DFT results

TASK on r2SCAN geometries predicts that In2O3 (Ia-3) with Nb on 1.56% of the In sites (4.8×10²⁰ cm⁻³) (periodic array of neutral dopants, site beside 6 O, at the undoped r2SCAN lattice, site symmetry 2, no spin-orbit coupling) (remark: not checked against measurements) has a mean energy of the second-lowest Nb d level in the conduction band above the valence band edge of 4.72 eV, a second-lowest Nb d resonant band minimum in the conduction band relative to the VBM of 4.49 eV, a top of the second-lowest Nb d-derived conduction-band level, measured from the valence band maximum of 4.92 eV, an occupation of the second-lowest conduction-band Nb d level of 0.0 % and a percentage of the second-lowest Nb d level in the conduction band residing on the Nb atom of 41 %.